DFT results

slab model of the tetragonal Hf0.5Zr0.5O2 (001) surface (P42/nmc, free-standing, 5 cation layers), hkl relative to a 3.6 Å × 3.6 Å × 5.2 Å cell, alternating Hf and Zr cation planes, unpassivated | HSE06 on r²SCAN+rVV10 geometries (remark: not checked against measurements; it may have no barrier to the lower form; only metastable) | E_surf (mean of both faces): 1.29 J/m2 | ΔE vs. bulk monoclinic (P21/c): 537.6 meV per cation | magnitude of the vacuum-level offset between the two faces: 0.01 eV